compound; symmetry; method; remark; electronic DOS in a window of about ±0.2 eV centered on the Fermi energy [states/eV per atom]
cubic Au₅Sr; F-43m; r2SCAN+SOC; doubtful; 0.355